Simulation summary

Calculations on a (010)-oriented slab of PdAg2F4 (thickness ≈ 9 Å, indices referred to the ordered cell, Br substituted for the outermost F) with PBEsol yield an electron affinity (EA) of 4.62 eV.
With r2SCAN+D3(BJ)-ATM+SOC, we obtain for a two-dimensional structure of W2S3Te in Cm (1 monolayer) (remark: doubtful) an electron affinity (EA) of 4.38 eV.
Calculations on the (11-20) surface of Hf2TiSiC4 in P3m1 (6.8 Å film) with HSE06 yield an electron affinity (EA) of 2.47 eV.
Calculations on the (110) Zn2MgO3 surface in C2221 (t_film = 8.6 Å) with PBEsol yield an electron affinity (EA) of 4.76 eV.
With HSE06, we obtain for the (110) surface of GeSiC in I41md (7.1 Å film) an electron affinity (EA) of 4.64 eV.
Calculations on the (11-20) InCdPSe surface in R3m (t_film = 8.4 Å) with vdW-DF yield an electron affinity (EA) of 4.10 eV.
With r2SCAN, we obtain for the (001) SnNa4Se4 surface in P-421c (t_film = 3.6 Å) an electron affinity (EA) of 3.49 eV.
With optB86b-vdW, we obtain for the (100) SnPb2Se3 surface in Cmmm (t_film = 9.1 Å) an electron affinity (EA) of 3.93 eV.
Calculations on a two-dimensional structure of Hf2SSe3 with r2SCAN yield an electron affinity (EA) of 5.00 eV.
Calculations on the (010) wolframite-type magnesium molybdate surface in P2/c (t_film = 11.4 Å) with HSE06 yield an electron affinity (EA) of 3.61 eV.
Calculations on a two-dimensional structure of Bi2Sb4S4Te5 in Cm (2-layer) with r2SCAN+rVV10 yield an electron affinity (EA) of 4.63 eV.
With r2SCAN, we obtain for the (100) LuSeO3F surface in P21/m (t_film = 8.5 Å) an electron affinity (EA) of 3.13 eV.
With r2SCAN+rVV10, we obtain for the (10-10) NiScLaP2 surface in P63mc (t_film = 3.5 Å) an electron affinity (EA) of 2.61 eV.
Calculations on a two-dimensional structure of mercuric selenide (HgSe) in Pnma (3-layer) with rev-vdW-DF2 yield an electron affinity (EA) of 4.69 eV.
Calculations on the (110) chalcopyrite BeGeN2 surface (t_film = 7.4 Å) with PBEsol yield an electron affinity (EA) of 4.14 eV.
With HSEsol, we obtain for a (001) slab of potassium manganese trifluoride (KMnF3) in P21/m (t_film = 8.8 Å) (remark: not the ground state) an electron affinity (EA) of 1.91 eV.
Calculations on the (100) GaCd2AgSe4 surface in I-42m (t_film = 6.0 Å) with HISS yield an electron affinity (EA) of 4.22 eV.
Calculations on a two-dimensional structure of Bi2SSeI2 in Pm (2-layer) with LDA (remark: doubtful) yield an electron affinity (EA) of 4.80 eV.
With HSE06+D3(BJ), we obtain for a two-dimensional structure of ThOHCl in R-3m (3-layer) an electron affinity (EA) of 3.29 eV.
Calculations on a (001) film of PbF3 (about 9 Å thick, with Cl for the outermost F) with r2SCAN yield an electron affinity (EA) of 5.38 eV.
Calculations on the (001) pyrite-type iron ditelluride surface in Pa-3 (t_film = 12.4 Å) with HSE06 (remark: doubtful: this k-mesh is coarse for a metal) yield an electron affinity (EA) of 4.26 eV.
With r2SCAN, we obtain for the (100) TaCaNO2 surface in I4/mcm (t_film = 10.9 Å) an electron affinity (EA) of 3.12 eV.
With PBEsol, we obtain for neutral antisite manganese on the calcium sublattice (Mn_Ca) in a sheet of MnCa2Br6 (simulation box of 27 atoms) an electron affinity (EA) of 4.27 eV.
Calculations on a sheet of Mo4S5Se2Te in Pm (2 layers) with SCAN+rVV10 (remark: doubtful) yield an electron affinity (EA) of 3.74 eV.
Calculations on the (110) zircon-type scandium vanadate surface in I41/amd (t_film = 4.8 Å) with PBEsol yield an electron affinity (EA) of 5.03 eV.
Calculations on the (110) surface of M-YTaO4 in C2/c (9.5 Å film) with OFR2 yield an electron affinity (EA) of 1.18 eV.
Calculations on the (11-20) surface of InAl3As2Sb2 in P3m1 (8.5 Å film) with MS-B86bl yield an electron affinity (EA) of 3.64 eV.
Calculations on the (11-20) SnTi2O6 surface in P-31m (t_film = 10.0 Å) with HSE06 yield an electron affinity (EA) of 4.63 eV.
With HSE06, we obtain for the (100) LaMgNO surface in Pca21 (t_film = 5.7 Å) an electron affinity (EA) of 1.45 eV.
Calculations on the (110) AlAuS2 surface in P2/c (t_film = 15.7 Å) with HISS yield an electron affinity (EA) of 5.09 eV.
With rev-vdW-DF2, we obtain for a two-dimensional structure of Ga2SeS in R3m (2-layer) (remark: doubtful) an electron affinity (EA) of 4.05 eV.
With PBEsol, we obtain for the (010) AuScBaTe3 surface in P21/m (t_film = 13.0 Å) an electron affinity (EA) of 3.76 eV.